Q: What does OFR2 give for a neutral Ga vacancy in Mg3Pt2PdGa3 (space group P31m, #157) (relative to the pure elements, supercell of 27 atoms) (remark: doubtful: it includes the strain energy of another functional's geometry)?
A: The energy of formation is 1.40 eV.

Task: estimate the HSE06 result for a neutral Al-on-Ru antisite defect in RuPtAl2 (space group P4/mmm, #123) (relative to the pure elements, supercell of 32 atoms) (remark: doubtful: it includes the strain energy of another functional's geometry).
Answer: energy of formation 2.89 eV